Calculated properties

According to HSE06//r2SCAN+rVV10, rearranged bare β-Si3N4(0001) after 3-for-1 replacement of nitrogen by chlorine (4.0 N replaced per nm²) (1.50 nm^2 surface supercell) (remark: a rebuilt layer, which a real surface needn't reach) has a change in vacuum level on surface modification, aligned to the potential in the slab interior of 0.85 eV.
At the rev-vdW-DF2//r2SCAN+rVV10 level, hydroxylated monoclinic HfO2(-111), with 2.3 terminal OH and 2.3 bridging OH per nm², after replacing 4.6 OH per nm² by Br (1.31 nm^2 surface supercell) shows a change in vacuum level on surface modification, aligned to the potential in the slab interior of 1.04 eV.
At the rev-vdW-DF2//r2SCAN+rVV10 level, the originally bare (0001) face of alpha-Al2O3 after uptake of 15.3 HCl molecules per square nanometer (1.37 nm^2 surface supercell) (remark: a rebuilt layer, which a real surface needn't reach) shows a change in vacuum level on surface modification, aligned to the potential in the slab interior of 2.65 eV.
According to RPBE//r2SCAN+rVV10, hydroxylated anatase TiO2(001) with 4.7 terminal OH/nm² after adsorption of 6.2 HCl/nm² (1.28 nm^2 surface supercell) has a change in vacuum level on surface modification, aligned to the potential in the slab interior of 0.27 eV.
At the RPBE//r2SCAN+rVV10 level, H-covered Si(111) at 2.6 H atoms/nm², starting from the clean (2×2) reconstruction with adatoms and rest atoms (1.53 nm^2 surface supercell) (remark: a rebuilt layer, which a real surface needn't reach; r2SCAN+rVV10 missed its lab check on level shifts) shows a change in vacuum level on surface modification, aligned to the potential in the slab interior of -0.18 eV.